Simulation summary

[EAM (force field)] hexagonal close-packed Zr, under uniaxial strain of +1% in the [0001] direction, other dimensions fixed: E(ε) − E(0) = 1.237 meV/atom, σ (uniaxial, tension positive) = 1.704 GPa
[SevenNet-0 (machine-learned potential)] W2Mo5N7 (space group P-6m2, no. 187), (0001) biaxial strain, ε = -1.5%: E(ε) − E(0) = 9.121 meV/atom, mean in-plane stress σ∥ (positive = tensile) = -10.03 GPa
[LDA] B1 NaH, +1.2% [001] uniaxial strain: E(ε) − E(0) = 0.296 meV/atom, σ (uniaxial, tension positive) = 0.605 GPa
[PET-OMat-S (machine-learned potential)] Hf3ScTi4Si8 (space group Pm, no. 6), (001) biaxial strain, ε = +0.8%: E(ε) − E(0) = 1.926 meV/atom, mean in-plane stress σ∥ (positive = tensile) = 2.329 GPa
[PBEsol] ordered Cs0.5Rb0.5Cl (space group P-3m1, no. 164), (0001) biaxial strain, ε = +1%: E(ε) − E(0) = 0.450 meV/atom, mean in-plane stress σ∥ (positive = tensile) = 0.248 GPa
[rev-vdW-DF2] ordered SnS0.5Se0.5 (space group Amm2, no. 38), (001) biaxial strain, ε = -2%: E(ε) − E(0) = 8.591 meV/atom, mean in-plane stress σ∥ (positive = tensile) = -2.726 GPa
[PBE] InNO4 (space group P3221, no. 154), -2% [11-20] uniaxial strain: E(ε) − E(0) = 1.831 meV/atom, σ (uniaxial, tension positive) = -2.541 GPa
[PET-OMAD-S+D3(BJ) (machine-learned potential)] BaSrZr2O6 (space group P4/mmm), +1.5% biaxial strain in the (001) plane: E(ε) − E(0) = 7.078 meV/atom, mean in-plane stress σ∥ (positive = tensile) = 5.202 GPa
[MACE-MPA-0 (machine-learned potential)] BaMnSb2 (space group I4/mmm, no. 139), +1.5% [110] uniaxial strain: E(ε) − E(0) = 1.065 meV/atom, σ (uniaxial, tension positive) = 0.729 GPa
[LDA] AgLiS (space group Cmcm), +2% biaxial strain in the (010) plane: E(ε) − E(0) = 1.652 meV/atom, mean in-plane stress σ∥ (positive = tensile) = 0.846 GPa
[SevenNet-l3i5 (machine-learned potential)] Ba2YCu3O8 (space group P4/mmm, no. 123), biaxially strained by -3% in the (001) plane, cell otherwise fixed: E(ε) − E(0) = 26.28 meV/atom, mean in-plane stress σ∥ (positive = tensile) = -11.79 GPa
[Stillinger-Weber (force field)] ordered W0.5Mo0.5Se2, freestanding sheet, biaxial in-plane strain ε = +2%: E(ε) − E(0) = 10.96 meV/atom, average in-plane stress σ2D (+ tensile, − compressive) = 2.675 N/m
[PBEsol+SOC] PtSe2, sheet, +1% uniaxial strain in its plane, at right angles to a shortest lattice vector: E(ε) − E(0) = 0.820 meV/atom, σ2D (uniaxial, tensile positive) = 0.686 N/m
[PET-OMat-S (machine-learned potential)] SnSi5C6 (space group P3m1, no. 156), (0001) biaxial strain, ε = -2.4%: E(ε) − E(0) = 20.47 meV/atom, mean in-plane stress σ∥ (positive = tensile) = -12.52 GPa
[PET-OMat-S (machine-learned potential)] Ge3Si3N8 (space group Imm2), -4.5% uniaxial strain along [100], other dimensions held: E(ε) − E(0) = 35.88 meV/atom, σ (uniaxial, tension positive) = -28.58 GPa
[rigid-ion Morse (force field)] Mg3Zn2O5 (space group R-3m), +3% uniaxial strain along [0001]: E(ε) − E(0) = 7.293 meV/atom, σ (uniaxial, tension positive) = 8.457 GPa